We ran DFT (r2SCAN) on an O atom (bonded to 2 In and 1 Ga; to 2 In and 2 Ga without the defect; 3.22 Å from the defect) at an O vacancy (charge +2; the missing O was bonded to 3 In; nearest metals In at 2.2 Å, In at 2.3 Å, In at 2.4 Å, Ga at 3.6 Å and Ga at 3.8 Å) in amorphous indium gallium oxide with an atomic In:Ga ratio of 3:1 (remark: not checked against measurements; a learned potential made the glass; includes a lasting rearrangement of the glass; without the cell's charged background, about 0.2 eV higher per unit of positive charge; with the core hole its sign may differ) and found that its initial-state ΔBE(O 1s) vs. the O mean in the defect-free film is 0.82 eV and its ΔE_B(O 1s, initial state) with respect to the same site in the defect-free cell is 0.28 eV. When an O atom (bonded to 3 In and 1 Zn; 3.72 Å from the defect) at interstitial H (charge -1; as H on metal; nearest metals Zn at 1.7 Å, Zn at 1.7 Å, Zn at 2.1 Å, In at 3.4 Å and Zn at 3.5 Å) in amorphous indium zinc oxide with an atomic In:Zn ratio of 1:1 is calculated with DFT (r2SCAN) (remark: not checked against measurements; a learned potential made the glass; usually not the lowest form at this charge; includes a lasting rearrangement of the glass; without the cell's charged background, about 0.2 eV higher per unit of positive charge; with the core hole its sign may differ), the initial-state ΔBE(O 1s) vs. the O mean in the defect-free film is -0.31 eV and the ΔE_B(O 1s, initial state) with respect to the same site in the defect-free cell is 0.06 eV. When an O atom (bonded to 1 In, 1 Ga and 2 Zn; 3.26 Å from the defect) at an O vacancy (charge 0; the missing O was bonded to 1 In, 1 Ga and 1 Zn; nearest metals In at 1.8 Å, Ga at 2.0 Å, Zn at 2.2 Å, In at 3.3 Å and In at 3.5 Å) in amorphous 2:3:1 indium-gallium-zinc oxide is calculated with DFT (r2SCAN) (remark: not checked against measurements; a learned potential made the glass; includes a lasting rearrangement of the glass; with the core hole its sign may differ), the initial-state ΔBE(O 1s) vs. the O mean in the defect-free film is -0.23 eV and the ΔE_B(O 1s, initial state) with respect to the same site in the defect-free cell is -0.12 eV. We ran DFT (r2SCAN) on an O atom (bonded to 2 In and 1 Zn; to 2 In and 2 Zn without the defect; 3.01 Å from the defect) at an O vacancy (charge 0; the missing O was bonded to 3 In; nearest metals In at 1.3 Å, In at 1.7 Å, In at 3.4 Å, Zn at 3.5 Å and In at 3.5 Å) in amorphous In-Zn oxide (In:Zn = 2:1) (remark: not checked against measurements; a learned potential made the glass; the structure isn't a minimum in HSE06; it may ionize in a larger cell; includes a lasting rearrangement of the glass; with the core hole its sign may differ) and found that its initial-state ΔBE(O 1s) vs. the O mean in the defect-free film is -0.41 eV and its ΔE_B(O 1s, initial state) with respect to the same site in the defect-free cell is -0.28 eV. When an O atom (bonded to 3 Ga; 2.66 Å from the defect) at an O vacancy (charge 0; the missing O was bonded to 3 Ga; nearest metals Ga at 1.7 Å, Ga at 1.7 Å, Ga at 2.1 Å, Ga at 3.1 Å and Ga at 3.2 Å) in amorphous Ga2O3 is calculated with DFT (r2SCAN) (remark: not checked against measurements; a learned potential made the glass; with the core hole its sign may differ), the initial-state ΔBE(O 1s) vs. the O mean in the defect-free film is -0.14 eV and the ΔE_B(O 1s, initial state) with respect to the same site in the defect-free cell is 0.33 eV. We ran DFT (r2SCAN) on an O atom (bonded to 4 In; 3.97 Å from the defect) at interstitial H (charge +1; as a hydroxyl; nearest metals Ga at 2.5 Å, In at 2.7 Å, In at 2.8 Å, Ga at 3.1 Å and In at 3.1 Å) in amorphous indium gallium oxide with an atomic In:Ga ratio of 2:1 (remark: not checked against measurements; a learned potential made the glass; includes a lasting rearrangement of the glass; without the cell's charged background, about 0.2 eV higher per unit of positive charge; with the core hole its sign may differ) and found that its initial-state ΔBE(O 1s) vs. the O mean in the defect-free film is -0.42 eV and its ΔE_B(O 1s, initial state) with respect to the same site in the defect-free cell is 0.15 eV. When an O atom (neighbours Ga at 1.84 Å (which has 4 O), Ga at 1.88 Å (4 O), Ga at 1.98 Å (5 O), In at 2.53 Å (6 O); 2.4 Å from the defect) at an O vacancy (charge +2; the missing O was bonded to 1 In, 2 Ga and 1 Zn; nearest metals In at 2.1 Å, Zn at 2.3 Å, Ga at 2.4 Å, Ga at 2.4 Å and In at 2.8 Å) in amorphous 1:3:2 indium-gallium-zinc oxide is calculated with DFT (r2SCAN) (remark: not checked against measurements; a learned potential made the glass; without the cell's charged background, about 0.2 eV higher per unit of positive charge; with the core hole its sign may differ), the initial-state ΔBE(O 1s) vs. the O mean in the defect-free film is 0.72 eV and the ΔE_B(O 1s, initial state) with respect to the same site in the defect-free cell is 0.68 eV. We ran DFT (r2SCAN) on an O atom (bonded to 3 In; 3.89 Å from the defect) at interstitial H (charge -1; as a hydroxyl; nearest metals In at 2.5 Å, In at 2.7 Å, In at 2.8 Å, Ga at 2.8 Å and Ga at 2.9 Å) in amorphous In-Ga-Zn oxide (In:Ga:Zn = 10:1:1) (remark: not checked against measurements; a learned potential made the glass; it may ionize in a larger cell; metals trap two of the electrons, and in HSE06 such forms are almost never as stable as charge +1; without the cell's charged background, about 0.2 eV higher per unit of positive charge; with the core hole its sign may differ) and found that its initial-state ΔBE(O 1s) vs. the O mean in the defect-free film is -0.70 eV and its ΔE_B(O 1s, initial state) with respect to the same site in the defect-free cell is -0.13 eV. We ran DFT (r2SCAN) on an O atom (of a hydroxyl; neighbours Zn at 2.01 Å (which has 5 O), Ga at 2.06 Å (6 O); H at 0.967 Å; 0.97 Å from the defect) at interstitial H (charge -1; as a hydroxyl; nearest metals Zn at 2.5 Å, Ga at 2.5 Å, Zn at 2.5 Å, Ga at 2.7 Å and Zn at 3.0 Å) in amorphous 1:3:6 indium-gallium-zinc oxide (remark: not checked against measurements; a learned potential made the glass; metals trap two of the electrons, and in HSE06 such forms are almost never as stable as charge +1; includes a lasting rearrangement of the glass; without the cell's charged background, about 0.2 eV higher per unit of positive charge; with the core hole its sign may differ) and found that its initial-state ΔBE(O 1s) vs. the O mean in the defect-free film is -0.05 eV and its ΔE_B(O 1s, initial state) with respect to the same site in the defect-free cell is 0.29 eV. When an O atom (bonded to 1 In, 1 Ga and 2 Zn; 2.37 Å from the defect) at an O vacancy holding one H (charge -1; as H on metal; the missing O was bonded to 2 In and 1 Zn; nearest metals In at 1.8 Å, In at 1.9 Å, Zn at 2.2 Å, Ga at 2.8 Å and Ga at 3.0 Å) in amorphous InGaZnO4 is calculated with DFT (r2SCAN) (remark: not checked against measurements; a learned potential made the glass; the structure isn't a minimum in HSE06; it may ionize in a larger cell; metals trap two of the electrons, and in HSE06 such forms are almost never as stable as charge +1; without the cell's charged background, about 0.2 eV higher per unit of positive charge; with the core hole its sign may differ), the initial-state ΔBE(O 1s) vs. the O mean in the defect-free film is 0.33 eV and the ΔE_B(O 1s, initial state) with respect to the same site in the defect-free cell is 0.32 eV. We ran DFT (r2SCAN) on an O atom (bonded to 1 In, 1 Ga and 1 Zn; 3.71 Å from the defect) at an O vacancy holding two H (charge +2; as one H on metal and a hydroxyl; the missing O was bonded to 1 In, 2 Ga and 1 Zn; nearest metals Ga at 1.7 Å, Zn at 2.0 Å, In at 2.2 Å, Ga at 2.9 Å and In at 3.8 Å) in amorphous 2:1:1 indium-gallium-zinc oxide (remark: not checked against measurements; a learned potential made the glass; without the cell's charged background, about 0.2 eV higher per unit of positive charge; with the core hole its sign may differ) and found that its initial-state ΔBE(O 1s) vs. the O mean in the defect-free film is -0.08 eV and its ΔE_B(O 1s, initial state) with respect to the same site in the defect-free cell is 0.13 eV. When an O atom (bonded to 3 Ga; 3.92 Å from the defect) at interstitial H (charge +1; as a hydroxyl; nearest metals Ga at 2.4 Å, Ga at 2.5 Å, Ga at 2.6 Å, Ga at 2.8 Å and Ga at 3.1 Å) in amorphous indium gallium oxide with an atomic In:Ga ratio of 1:5 is calculated with DFT (r2SCAN) (remark: not checked against measurements; a learned potential made the glass; includes a lasting rearrangement of the glass; without the cell's charged background, about 0.2 eV higher per unit of positive charge; with the core hole its sign may differ), the initial-state ΔBE(O 1s) vs. the O mean in the defect-free film is 0.03 eV and the ΔE_B(O 1s, initial state) with respect to the same site in the defect-free cell is -0.02 eV.